Crystal	Space group	System	Functional	Remark	Result
SnSi<sub>6</sub>C<sub>7</sub>	R3m	-2.25% [0001] uniaxial strain, lateral dimensions fixed	PBEsol	-	hole mass (harmonic mean over directions) 0.638 m_e; energy relative to the unstrained cell 9.237 meV/atom; uniaxial stress, positive in tension -11.93 GPa
WSe<sub>2</sub>	-	2D sheet	WC	-	hole mass (harmonic mean over directions) 0.420 m_e
hexagonal BN	-	-	LDA	doubtful	hole mass (harmonic mean over directions) 0.870 m_e
Sn3GeO8	C2/m	+3% biaxial strain in the (001) plane	PBEsol	-	hole mass (harmonic mean over directions) 2.677 m_e; mean in-plane stress, positive in tension 7.845 GPa